{"formula": "low-cristobalite SiO2(101) (single-silanol coverage: 4.9 nm⁻²)", "case": "band of the bend of OH bonded to Si (mixed with the Si-O stretch of OH bonded to Si; the lower in wavenumber of 2 such; 4 modes per cell) at the reacting site before the step O-H* + SiMe3Cl → O-SiMe2Cl* + CH4, lateral cell size 1.6 nm²", "xc": "r2SCAN+rVV10", "remark": "such values missed their lab check in r2SCAN+rVV10", "lowest harmonic normal-mode frequency within the band [cm-1]": 901, "harmonic vibrational frequency of the band's highest mode [cm-1]": 921, "harmonic wavenumber for polarization perpendicular to the surface [cm-1]": 921, "harmonic vibrational frequency (E ∥ surface) [cm-1]": 911}
{"formula": "a-InGaZnO4 cooled at a rate of 270 × 10¹² K/s", "case": "24 In atoms, defect-free, melt-quenched sample 4", "xc": "r2SCAN with semicore states", "remark": "such values missed their lab check, which had only other elements; a learned potential made the glass", "mean absolute C_Q(¹¹⁵In) (all sites) [MHz]": 218, "mean abs(C_Q) of ¹¹⁵In (11 sites, In–O CN = 5) [MHz]": 238, "mean abs(C_Q) of ¹¹⁵In (12 sites, In–O CN = 6) [MHz]": 209}
{"formula": "diamond cubic Si", "sg": "Fd-3m", "case": "titanium interstitial, total magnetization (μB): 2 for q = +2, 3 for q = +1", "xc": "DD-r2SCAN", "remark": "this level is far from its measurements; such values missed their lab check", "free-to-bound emission linewidth at 0 K (electron capture in charge state +2) [eV]": 0.10}
{"formula": "Cu", "sg": "Fm-3m", "case": "W-O pair (W on Cu's site and interstitial O), 108-site supercell, 1.90 Å apart, sharing 4 host neighbours, O beside 5 Cu", "xc": "r2SCAN", "remark": "not checked against measurements", "pair binding energy (positive when binding is favorable) [eV]": 0.659}
{"formula": "the reaction CH3C(O)NCH* + O* → CH3C(O)NC* + OH* on Ru(0001)", "xc": "rev-vdW-DF2", "remark": "this method missed its lab check", "activation barrier with respect to the separately adsorbed reactants [eV]": 1.76}
{"formula": "wurtzite GaN", "sg": "P63mc", "case": "silicon dopant on a gallium site paired with a gallium vacancy defect, charge -1, spin 1/2, about C1 symmetry, nucleus: N with 4 Ga at 1.94 to 1.96 Å, 2.97 Å from the atom with the most spin", "xc": "HSE06", "isotropic hyperfine parameter A_iso of ¹⁴N [MHz]": 4.73, "b(¹⁴N) in A∥ = a + 2b [MHz]": 2.00, "¹⁴N NQCC [MHz]": -0.05, "spin-up minus spin-down electron count in the atom's Voronoi cell [electrons]": 0.035, "s-orbital spin population in the atom's PAW sphere [electrons]": 0.002, "p-projected spin magnetization within the atom's PAW sphere [electrons]": 0.025}
{"formula": "m-HfO2", "case": "yttrium dopant on a hafnium site paired with an oxygen vacancy defect, charge 0, spin 1/2, on the O site with 3 Hf at a mean 2.08 Å, about C1 symmetry, nucleus: O with 3 Hf at 2.10 to 2.26 Å and 1 Y at 2.29 Å, 4.5 Å from the atom with the most spin", "xc": "r2SCAN on HSE06 geometries", "remark": "in a test radical the isotropic part was over 25% off the all-electron value", "isotropic ¹⁷O HFCC [MHz]": -9.61, "¹⁷O axial hyperfine parameter b with A∥ = a + 2b [MHz]": -3.42}
{"formula": "Cu2O(100) with 5.6 bridging OH per nm² (a model of copper's native oxide)", "case": "MoCl5 adsorbed on a full inhibitor layer of bis(dimethylamino)dimethylsilane (bound by SiMe2(NMe2)2 + H* → SiC4H12N* + C2H7N; 1.4 per nm²), less one molecule per cell,, 1.43 nm² cell, gas at 10 Pa", "xc": "transition-state theory on HSE06-D3(BJ)//r2SCAN+rVV10", "remark": "not checked against measurements; its electronic state is in doubt; with estimated vibrations", "common logarithm of the fraction of sites occupied by the intact molecule at equilibrium at 400 °C, disregarding reactions": 0.0}
{"formula": "reaction Mo(CH2CHCH2)Cp(CO)2* → Mo(cyclo[CCHCHCHCH])(CH2CHCH2)(CO)2* + H* on Mo(110) precovered with 11.4 H per nm²", "case": "simulation cell of 1.75 nm² in the surface plane", "xc": "harmonic transition-state theory on optB88-vdW//rev-vdW-DF2", "remark": "the same calculation in rev-vdW-DF2 missed its lab check on clean surfaces' barriers; may be too fast, as any rise to the separated fragments isn't counted", "log10 of the reactive sticking coefficient at 300 °C, neglecting site blocking by the layer": 0.0}
{"formula": "AsH3 on clean Co(0001)", "case": "molecular adsorbate, areal density 1.19 nm⁻²", "xc": "RPBE", "remark": "the same calculation in r2SCAN+rVV10 missed its lab check; at best metastable, as a reacted form is lower in r2SCAN+rVV10", "E_ads (negative for stable adsorption) [eV]": -0.43}
{"formula": "hydroxylated monoclinic ZrO2 (-111) surface with a bridging OH density of 4.5 nm⁻²", "case": "reaction O-H* + MoO2Cl2 → O-MoO2Cl* + HCl at a full inhibitor layer of (dimethylamino)trimethylsilane (bound by SiMe3(NMe2) + H* → SiC3H9* + C2H7N; 3.0 per nm²), lateral cell area: 1.33 nm²", "xc": "rev-vdW-DF2//r2SCAN+rVV10", "remark": "not checked against measurements; from a constrained structure, not a true saddle; the top may be a constrained point on the way into the layer", "TS energy relative to separated reactants [eV]": 1.07, "TS energy on the inhibited surface relative to that on the uninhibited surface, each at its best site [eV]": 2.79}